3C-SiC, substitutional tungsten impurity at the carbon site, charge state +4, off-site W (interstitial–vacancy-like), free-carrier scattering neglected, defect concentration 1×10²⁰ cm⁻³ / PBEsol (partly with r²SCAN force constants) + T-matrix and Boltzmann transport (remark: the same calculation in r2SCAN missed its lab check on dopants that give free carriers; the defect's scattering is probably a little low) / average phonon-defect scattering rate at 2 THz due to force-constant changes only 2.0 ns⁻¹ / average phonon-defect scattering rate at 3 THz due to force-constant changes only 22 ns⁻¹ / average phonon-defect scattering rate at 4 THz due to force-constant changes only 260 ns⁻¹ / average phonon-defect scattering rate at 6 THz due to force-constant changes only 110 ns⁻¹ / average phonon-defect scattering rate at 8 THz due to force-constant changes only 210 ns⁻¹ / average phonon-defect scattering rate at 12 THz due to force-constant changes only 250 ns⁻¹